Computed values

RuTi (space group Pm-3m), N trapped at a vacancy of Ti, N next to 1 Ru and 4 Ti, one Ru atom moved from its own site to a site of Ti by r2SCAN (remark: not checked against measurements) → binding energy of interstitial N to the vacancy (positive if they attract, without zero-point energy) 0.42 eV, binding energy of interstitial N to the vacancy (positive if they attract, with zero-point energy) 0.42 eV
cubic NiSi2 (space group Fm-3m), nitrogen trapped by the silicon vacancy, N adjacent to 3 Si and 1 Ni by r²SCAN+rVV10 on rescaled r²SCAN geometries (remark: not checked against measurements) → binding energy of interstitial N to the vacancy (positive if they attract, without zero-point energy) 0.21 eV, binding energy of interstitial N to the vacancy (positive if they attract, with zero-point energy from r2SCAN) 0.21 eV
hexagonal TiB2 (space group P6/mmm), nitrogen trapped by the titanium vacancy, N coordinated by 2 B by PBEsol on rescaled r²SCAN geometries (remark: not checked against measurements) → binding energy of interstitial N to the vacancy (positive if they attract, without zero-point energy) 2.06 eV, binding energy of interstitial N to the vacancy (positive if they attract, with zero-point energy from r2SCAN) 2.10 eV